First-principles data

LDA run on Al3BP3As [Pmm2], (100) surface, 9.2 Å film finished: ionisation energy = 5.29 eV
LDA run on Sn₃Pt₂S₁₀ [C2/m], 2D form, 2 layers finished: ionisation energy = 6.48 eV
PBEsol run on CsNaCd₂Sb₂(112̄0) surface [P3̄m1], 9.7 Å film finished: ionisation energy = 3.55 eV
r2SCAN run on Ta₂SnO₆(110) surface [C2/m], 7.1 Å film finished: ionisation energy = 5.89 eV
HISS run on RbSbF3Br [P-1], (010) surface, 20.4 Å film finished: ionisation energy = 6.95 eV
HSEsol run on silicon phosphide (SiP), 2D form finished: ionisation energy = 6.48 eV
HISS run on NaSr₃Sb₂H(100) surface [Immm], 4.7 Å film finished: ionisation energy = 2.83 eV
HSE06 run on ordered Sc₀.₇₅In₀.₂₅N(010) surface [Pmmn], 11.3 Å film finished: ionisation energy = 4.29 eV
r2SCAN+D3(BJ)-ATM run on NaLiCuF6 [P312], (11-20) surface, 7.5 Å film finished: ionisation energy = 8.19 eV
HSE06 run on SrTiN₂, (100)-oriented film, about 10 Å thick finished: ionisation energy = 3.95 eV
r2SCAN+D3(BJ) run on H₂V₂O₅(100) surface [C2/m], 6.0 Å film finished: ionisation energy = 5.30 eV
HSE06 run on orthorhombic copper cadmium germanium selenide(110) surface, 10.4 Å film finished: ionisation energy = 5.46 eV
HSE06 run on In₂HfCl₂Br₄(001) surface [C2/m], 17.9 Å film finished: ionisation energy = 6.98 eV
r2SCAN+D4 run on LiCl [P42/mnm], (100) surface, 13.1 Å film finished: ionisation energy = 7.87 eV
MS1 run on VMoTaO₆(101) surface [P4̄2₁m], 8.3 Å film finished: ionisation energy = 4.79 eV
r2SCAN+rVV10 run on KAuCdS2 [P2/c], (010) surface, 5.3 Å film finished: ionisation energy = 4.95 eV
MS-B86bl run on Na2LiRhH6 [Fm-3m], (110) surface, 10.2 Å film finished: ionisation energy = 5.51 eV
HISS run on orthorhombic perovskite YGaO₃(100) surface, 8.3 Å film finished: ionisation energy = 7.75 eV
sX-LDA run on Pb3S2Se [C2/c], (010) surface, 12.7 Å film finished: ionisation energy = 5.03 eV
HISS run on LuSbI₆ [C2], 2D form, 2 layers finished: ionisation energy = 6.89 eV
HSEsol+SOC run on LuTaO4 [C2/m], (110) surface, 11.3 Å film finished: ionisation energy = 7.63 eV
r2SCAN run on InGa₃AsSb₃(112̄0) surface [R3m], 6.5 Å film finished: ionisation energy = 4.94 eV
HISS+SOC run on LaBiO₃(010) surface [P2₁/c], 9.5 Å film finished: ionisation energy = 5.77 eV
MS2 run on InAl₄P₂As₃(100) surface [Imm2], 6.0 Å film finished: ionisation energy = 5.21 eV